Simulation summary

A15 Mo3Si in Pm-3n was studied in OFR2 (remark: doubtful), where its N(E) within ~0.2 eV of E_F equals 0.490 states/eV per atom.
AlAg2 in I4/mmm was studied in PBEsol, where its N(E) within ~0.2 eV of E_F equals 0.221 states/eV per atom and its avg. Fermi velocity v_F equals 11.80 10⁵ m/s.
Within vdW-DF2, LuSi in Cmcm is found to have a N(E) within ~0.2 eV of E_F of 0.475 states/eV per atom and an avg. Fermi velocity v_F of 4.792 10⁵ m/s.
Within LDA, HfAl2Mn3 in P4/mmm (remark: doubtful: it relaxed to a cell whose proportions differ from the given one's by over 8%) is found to have a N(E) within ~0.2 eV of E_F of 0.964 states/eV per atom, a spin polarisation of the electronic states near the Fermi level of -67.20 % and a maximum spin magnetic moment on a single atom of 1.691 μ_B.
β-niobium subnitride was studied in WC, where its N(E) within ~0.2 eV of E_F equals 0.399 states/eV per atom.
Within rSCAN, Ir2ZnAl in Fm-3m is found to have a N(E) within ~0.2 eV of E_F of 0.230 states/eV per atom and an avg. Fermi velocity v_F of 10.35 10⁵ m/s.
NbMnRuIr in F-43m (+1% (111) biaxial strain, out-of-plane dimension fixed) was studied in HSE12s, where its N(E) within ~0.2 eV of E_F equals 0.108 states/eV per atom, its spin polarisation of the electronic states near the Fermi level equals 4.27 %, its maximum spin magnetic moment on a single atom equals 4.432 μ_B, its strain energy equals 5.207 meV/atom and its average in-plane stress (tensile positive) equals 5.470 GPa.
Within PBEsol, HfPd5Zn in P4/mmm (on the lattice of NbPd5Zn) is found to have a N(E) within ~0.2 eV of E_F of 0.536 states/eV per atom.
Cu4GaAl3 in P4/mmm was studied in HSE06, where its N(E) within ~0.2 eV of E_F equals 0.197 states/eV per atom.
Within LDA, YNiB2 in Amm2 (+1.5% uniaxial strain along [100]) is found to have a N(E) within ~0.2 eV of E_F of 0.642 states/eV per atom and an avg. Fermi velocity v_F of 2.584 10⁵ m/s.
TiNiCuAl in F-43m (-1% isotropic strain within the (001) plane) was studied in r2SCAN, where its N(E) within ~0.2 eV of E_F equals 0.479 states/eV per atom, its avg. Fermi velocity v_F equals 3.263 10⁵ m/s, its strain energy equals 1.380 meV/atom and its average in-plane stress (tensile positive) equals -1.671 GPa.
GeSi3C3Sn in Pmm2 was studied in rVV10, where its N(E) within ~0.2 eV of E_F equals 0.183 states/eV per atom.